Computed values

a-SiO2 with a surface OH coverage of 4.1 per nm², reaction [C4H10O2Si]H* + MoO2Cl2 → [C4H10O2Si]MoO2Cl* + HCl at a full inhibitor layer of butyltrihydroxysilane (bound by Si(nBu)(OH)3 + H* → SiC4H11O2* + H2O; 2.8 per nm²), less one molecule per cell,, 1.45 nm² cell | r2SCAN+rVV10 (remark: an unconfirmed saddle; one patch of a glass that a learned potential made; the slab has a lower form) | q_Bader of the reacting O atom at the transition state: -1.40 e | q_Bader of the reacting H atom at the transition state: 0.51 e | q_Bader of the reacting Mo atom at the transition state: 2.62 e | q_Bader of the reacting Cl atom at the transition state: -0.55 e
a-Al2O3 with a surface OH coverage of 7.2 per nm², reaction [C5H7O2]* + Mo(MeCp)(CO)2(NO) → [C5H7O2]Mo(MeCp)(CO)(NO)* + CO (Mo(MeCp)(CO)2(NO) = dicarbonyl(methylcyclopentadienyl)(nitrosyl)molybdenum) at a full inhibitor layer of acetylacetone (enol) (bound by Hacac + OH* → C5H7O2* + H2O; 3.6 per nm²), 1.11 nm² cell | r2SCAN+rVV10 (remark: an unconfirmed saddle; one patch of a glass that a learned potential made; the slab has a lower form) | q_Bader of the reacting O atom at the transition state: -1.22 e | q_Bader of the reacting Mo atom at the transition state: 1.59 e | q_Bader of the reacting C atom at the transition state: 0.99 e